First-principles data

[r2SCAN meta-GGA] hexagonal Al3 Pd2 Sc3 Si1 (#189), (10-10) surface plane, 12.2-Å-thick slab: ⟨d_NN⟩ = 2.648 Å, geometric slab thickness excluding atomic radii = 10.78 Å, shortest interatomic distance d_min = 2.555 Å
[r2SCAN meta-GGA] rhombohedral Ni1 Si2 Sr1 (#160), (11-20) surface plane, 9.7-Å-thick slab: ⟨d_NN⟩ = 2.501 Å, geometric slab thickness excluding atomic radii = 8.466 Å, shortest interatomic distance d_min = 2.249 Å
[r2SCAN meta-GGA] rhombohedral Ni3 Rh2 (#166), (10-11) surface plane, 8.9-Å-thick slab: ⟨d_NN⟩ = 2.468 Å, geometric slab thickness excluding atomic radii = 8.426 Å, shortest interatomic distance d_min = 2.377 Å
[r2SCAN meta-GGA] cubic Ga1 Mg1 Pd2 (#225), (110) surface plane, 4.4-Å-thick slab: ⟨d_NN⟩ = 2.623 Å, geometric slab thickness excluding atomic radii = 2.714 Å, shortest interatomic distance d_min = 2.600 Å
[r2SCAN meta-GGA] tetragonal Hf1 Mg1 Zn1 (#129), (100) surface plane, 9.6-Å-thick slab: ⟨d_NN⟩ = 2.804 Å, geometric slab thickness excluding atomic radii = 8.394 Å, shortest interatomic distance d_min = 2.725 Å
[HSE06 hybrid DFT] K2AuAgO4 (Amm2), (010) surface, 8.6 Å film: ⟨d_NN⟩ = 2.140 Å, geometric slab thickness excluding atomic radii = 6.487 Å, shortest interatomic distance d_min = 1.975 Å
[GGA-PBEsol] As1 Cu1 Ga2 Te2, film with its surfaces parallel to the (100) planes, slab thickness of about 10 Å, indexed in the ordered cell, As atoms nearest the surface replaced with P: ⟨d_NN⟩ = 2.470 Å, distance between the outermost atomic planes = 8.865 Å, nearest-neighbour distance from a substitution site to the rest of the slab = 2.364 Å
[GGA-PBEsol] hexagonal Ir3 Mn1 (#187), (11-20) surface plane, 6.7-Å-thick slab (remark: doubtful): ⟨d_NN⟩ = 2.527 Å, geometric slab thickness excluding atomic radii = 5.464 Å, shortest interatomic distance d_min = 2.482 Å
[r2SCAN meta-GGA] tetragonal Ga1 Pd1 Zr2 (#123), (110) surface plane, 8.5-Å-thick slab: ⟨d_NN⟩ = 2.844 Å, geometric slab thickness excluding atomic radii = 6.560 Å, shortest interatomic distance d_min = 2.814 Å
[HSE06 hybrid DFT] trigonal Ca2 Sr1 Te3 (#164), (10-10) surface plane, 11.8-Å-thick slab: ⟨d_NN⟩ = 3.042 Å, geometric slab thickness excluding atomic radii = 10.59 Å, shortest interatomic distance d_min = 2.908 Å
[r2SCAN meta-GGA] hexagonal Ga1 Pd1 Sc1 (#187), (11-20) surface plane, 6.5-Å-thick slab: ⟨d_NN⟩ = 2.619 Å, geometric slab thickness excluding atomic radii = 4.783 Å, shortest interatomic distance d_min = 2.485 Å
[HSE06 hybrid DFT] orthorhombic Ge1 O4 Si1 (#65), (010) surface plane, 15.3-Å-thick slab: ⟨d_NN⟩ = 1.791 Å, geometric slab thickness excluding atomic radii = 14.56 Å, shortest interatomic distance d_min = 1.687 Å
[GGA-PBEsol] Ag1 Pd8 Zn2, film with its surfaces parallel to the (010) planes, slab thickness of about 10 Å, indexed in the ordered cell, Pd atoms nearest the surface replaced with Au: ⟨d_NN⟩ = 2.591 Å, distance between the outermost atomic planes = 9.467 Å, nearest-neighbour distance from a substitution site to the rest of the slab = 2.545 Å
[r2SCAN meta-GGA] TiAs (P213), (001) surface, 10.0 Å film: ⟨d_NN⟩ = 2.553 Å, geometric slab thickness excluding atomic radii = 8.988 Å, shortest interatomic distance d_min = 2.504 Å
[r2SCAN meta-GGA] cubic Al1 Fe1 Hf1 Pt1 (#216), (110) surface plane, 6.6-Å-thick slab: ⟨d_NN⟩ = 2.638 Å, geometric slab thickness excluding atomic radii = 4.570 Å, shortest interatomic distance d_min = 2.606 Å
[r2SCAN meta-GGA] tetragonal Al3 Co1 (#136), (100) surface plane, 15.5-Å-thick slab: ⟨d_NN⟩ = 2.349 Å, geometric slab thickness excluding atomic radii = 14.04 Å, shortest interatomic distance d_min = 2.302 Å
[GGA-PBEsol] In1 P1, film with its surfaces parallel to the (100) planes, thickness of about 14 Å, with substitution of the outermost P by Sb: ⟨d_NN⟩ = 2.561 Å, distance between the outermost atomic planes = 13.24 Å, nearest-neighbour distance from a substitution site to the rest of the slab = 2.731 Å
[r2SCAN meta-GGA] rhombohedral As1 Sc1 Te1 Y1 (#160), (11-20) surface plane, 6.0-Å-thick slab: ⟨d_NN⟩ = 2.717 Å, geometric slab thickness excluding atomic radii = 4.483 Å, shortest interatomic distance d_min = 2.573 Å
[r2SCAN meta-GGA] tetragonal Mn4 Nb5 W1 (#123), (110) surface plane, 4.3-Å-thick slab: ⟨d_NN⟩ = 2.422 Å, geometric slab thickness excluding atomic radii = 2.359 Å, shortest interatomic distance d_min = 2.394 Å
[HSE06 hybrid DFT] monoclinic Cd2 S5 Zn3 (#8), (010) surface plane, 5.8-Å-thick slab: ⟨d_NN⟩ = 2.329 Å, geometric slab thickness excluding atomic radii = 4.369 Å, shortest interatomic distance d_min = 2.255 Å
[r2SCAN meta-GGA] trigonal Ru1 V2 (#164), (10-10) surface plane, 10.9-Å-thick slab: ⟨d_NN⟩ = 2.481 Å, geometric slab thickness excluding atomic radii = 9.513 Å, shortest interatomic distance d_min = 2.365 Å
[r2SCAN meta-GGA] tetragonal Co1 Ru3 Si5 W1 (#99), (110) surface plane, 8.2-Å-thick slab: ⟨d_NN⟩ = 2.411 Å, geometric slab thickness excluding atomic radii = 6.519 Å, shortest interatomic distance d_min = 2.231 Å
[r2SCAN meta-GGA] CrSbSe (P213), (001) surface, 6.3 Å film: ⟨d_NN⟩ = 2.536 Å, geometric slab thickness excluding atomic radii = 4.203 Å, shortest interatomic distance d_min = 2.462 Å
[GGA-PBEsol] orthorhombic Cr1 Ga2 Sb2 (#72), (010) surface plane, 17.5-Å-thick slab: ⟨d_NN⟩ = 2.643 Å, geometric slab thickness excluding atomic radii = 15.39 Å, shortest interatomic distance d_min = 2.591 Å